Simulation summary

- TiV3Te8 (R-3m): r2SCAN+rVV10 E_form -0.54 eV atom⁻¹
- RbKUF6 (P-31c): r2SCAN+U splitting between the top valence band and the next same-spin band 0.00 eV